First-principles data

Calculations on the Ti-Co-Ir compound Ti4CoIr (I41/amd) with r2SCAN yield a volume per atom of 15 Å³ per atom.

Calculations on the lithium aluminum molybdenum oxide LiAlMo4O8 (F-43m) with r²SCAN+U yield a volume per atom of 12 Å³ per atom.

With r²SCAN+U, we obtain for CuNiCoFeO4 (Pm) a volume per atom of 11 Å³ per atom.

Calculations on Co6Si2B (P-62m) with r2SCAN yield a volume per atom of 10 Å³ per atom.